Calculated properties

Q: What does rev-vdW-DF2 give for AlCl-covered Al-terminated NiAl(100) (supercell area of 1.0 nm²) (remark: not checked against measurements)?
A: The average adsorption energy per adsorbate at a coverage of 1.0 nm⁻² (negative if bound) is -2.64 eV, the average adsorption energy per adsorbate at a coverage of 3.0 nm⁻² (negative if bound) is -2.49 eV, the average adsorption energy per adsorbate at a coverage of 4.0 nm⁻² (negative if bound) is -2.45 eV, the average adsorption energy per adsorbate at a coverage of 5.0 nm⁻² (negative if bound) is -2.37 eV, the average adsorption energy per adsorbate at a coverage of 6.0 nm⁻² (negative if bound) is -2.32 eV and the average adsorption energy per adsorbate at a coverage of 7.0 nm⁻² (negative if bound) is -2.27 eV.

Q: What does HSE06 on r2SCAN geometries give for an O atom (bonded to 3 In and 1 Ga; 2.49 Å from the defect) at an O vacancy with one H 2.9 Å away (charge -1; as H on metal; the missing O was bonded to 3 In and 1 Zn; the metals nearest to the vacant site are In at 1.9 Å, In at 2.1 Å, Zn at 2.2 Å, In at 2.2 Å and In at 3.6 Å) in amorphous In-Ga-Zn oxide (In:Ga:Zn = 4:1:1) (remark: such values missed their lab check; a learned potential made the glass; it may ionize in a larger cell; metals trap two of the electrons, and in HSE06 such forms are almost never as stable as charge +1)?
A: The ¹⁷O quadrupolar coupling constant C_Q is 2.35 MHz.

Q: What does DLPNO-CCSD(T)/CBS//B3LYP-D4 plus ωB97M-V/SMD solvation give for acid hydrolysis of the Al–P bond in the AlP cluster model Al(OH)2(H2O)-PH2 by aqueous H3O⁺ (3 extra explicit H2O, [etchant] = 1 M, hydrolysis pathway) (remark: this method missed its lab check; in ωB97M-V/SMD it lies below a neighboring minimum, so is no barrier from that side; includes the metal's uptake of water; the metal may hold too few waters)?
A: The free energy of the second transition state (Al–P bond breaking) relative to the isolated reactants at 25 °C is -61.3 kJ mol⁻¹.

Task: estimate the LAK on r2SCAN geometries result for a Zn atom (bonded to 3 O and 1 H; to 4 O without the defect; 1.72 Å from the defect) at an O vacancy holding one H (charge +1; as H on metal; the missing O was bonded to 2 In and 2 Zn; nearest metals Zn at 1.8 Å, Zn at 2.0 Å, In at 2.1 Å, In at 3.0 Å and In at 3.7 Å) in amorphous In-Zn oxide (In:Zn = 2:1) (remark: such values missed their lab check; a learned potential made the glass; includes a lasting rearrangement of the glass).
Answer: C_Q (e²qQ/h) of ⁶⁷Zn 21.1 MHz

Q: What does HSE give for B on Si's site next to Mg on Si's site in 4H-SiC (space group P63mc) (4H polytype, charge -1, spin 1, on the quasi-cubic site of Si and the quasi-cubic site of Si, about C1 symmetry, nucleus: Si with 4 C at 1.88 to 1.90 Å, 1.88 Å from the atom with the most spin) (remark: the ground state is unsure; the isotropic part lacks core polarization)?
A: The smallest-magnitude principal value of the ²⁹Si hyperfine tensor is 16.2 MHz, the middle principal silicon-29 HFC value by magnitude is 17.1 MHz and the largest-magnitude principal value of the ²⁹Si hyperfine tensor is 17.6 MHz.

Task: estimate the HSE06 on r2SCAN geometries result for a Zn atom (with a share of the trapped electrons; neighbours O at 1.94, 2.04 and 2.06 Å; nearest metal Zn at 2.44 Å; 4.71 Å from the defect) at interstitial H (charge -1; as a hydroxyl; nearest metals Zn at 2.6 Å, In at 2.6 Å, In at 2.9 Å, In at 2.9 Å and In at 3.0 Å) in amorphous In-Ga-Zn-O (In:Ga:Zn = 2:1:2) (remark: such values missed their lab check; a learned potential made the glass; it may ionize in a larger cell; metals trap two of the electrons, and in HSE06 such forms are almost never as stable as charge +1).
Answer: C_Q (e²qQ/h) of ⁶⁷Zn -16.5 MHz and EFG asymmetry parameter η 0.71

Q: What does HISS give for Y on Al's site next to a vacancy of O in alpha-Al2O3 (space group R-3c) (net spin 1 μB at charge +1 and 0 μB at charge 0) (remark: such values missed their lab check)?
A: The E(q = +1, R_eq of q = 0) − E(q = +1, R_eq of q = +1) is 1.54 eV, the Huang–Rhys factor for lattice relaxation after the charge-state change 0 → +1, evaluated in charge state +1 is 23, the effective vibrational energy ħΩ of the charge +1 state along the +1/0 configuration coordinate is 60 meV, the E(q = 0, R_eq of q = +1) − E(q = 0, R_eq of q = 0) is 1.50 eV, the Huang–Rhys factor for lattice relaxation after the charge-state change +1 → 0, evaluated in charge state 0 is 22 and the effective vibrational energy ħΩ of the charge 0 state along the +1/0 configuration coordinate is 61 meV.

Task: estimate the DD-r2SCAN result for a pair made of H at an interstitial site and Hf on the Ga site (H_i–Hf_Ga) in beta-gallium oxide (space group C2/m, #12) (most stable geometry for each charge state) (remark: the pair may not be bound; not checked against measurements).
Answer: (2+/0) level relative to the valence band maximum 4.58 eV, pressure coefficient of ε(+2/0) − E_V 3 meV/GPa and rate of change with pressure of E_C − E_T for the (+2/0) level 42 meV/GPa

Task: estimate the RPBE//rev-vdW-DF2 result for loss of one H atom from adsorbed HCHO to the surface, forming HCO* and H*, on Si-terminated Mo5Si3(110).
Answer: energy barrier for the surface reaction from the adsorbed initial state 0.76 eV and E_TS relative to the gas-phase reactant -0.31 eV

Q: What does r²SCAN give for InAlP2 (P-4m2) with S on 1.56% of the P sites (3.4×10²⁰ cm⁻³) (ordered alloy, periodic array of neutral dopants, at the undoped r2SCAN lattice, no spin-orbit coupling) (remark: not checked against measurements)?
A: The number of delocalised electrons contributed per dopant is 1.

Q: What does r2SCAN ΔSCF give for Li on Al's site next to Si on Al's site in wurtzite AlN (space group P63mc) (charge -1, atom: Li with 4 N at 2.00 to 2.10 Å, part of the defect) (remark: such values missed their lab check, which had only other elements)?
A: The Li 1s core-level shift with respect to Li_Al in the -2 charge state is 0.63 eV, the Li 1s BE shift due to initial-state effects, relative to the Li-on-Al defect at q = -2 is 0.61 eV and the Li 1s XPS shift due to final-state effects (referenced to lithium substituting for aluminum in the -2 charge state) is 0.02 eV.

Task: estimate the r²SCAN result for an O atom (bonded to 1 In and 2 Ga; 3.98 Å from the defect) at interstitial H (charge +1; as a hydroxyl; nearest metals Ga at 2.4 Å, In at 2.6 Å, Zn at 2.7 Å, Ga at 2.9 Å and Zn at 3.4 Å) in low-density amorphous InGaZnO4 (5.24 g/cm³) (remark: not checked against measurements; a learned potential made the glass; without the cell's charged background, about 0.2 eV higher per unit of positive charge; with the core hole its sign may differ).
Answer: O 1s BE shift (initial state only) vs. mean O BE of the defect-free film 0.25 eV and initial-state O 1s core-level shift (CLS) from the same atom's binding energy in the pristine structure 0.05 eV